First-principles data

1. TaSi3C2Ge2 (space group Pm): r2SCAN+SOC D(E) averaged from about 0.4 eV below to about 0.4 eV above EF 0.180 states/eV per atom
2. pyrite-type PtP2 (space group Pa-3), (001) surface, 5.7 Å film: r2SCAN electron affinity χ 4.97 eV